Simulation summary

Ba4Zr3SnO12 in Im-3m; HSE06@PBE; computed energy gap 5.7 eV
GeSi2N4 in Pm; PBE; computed energy gap 3.4 eV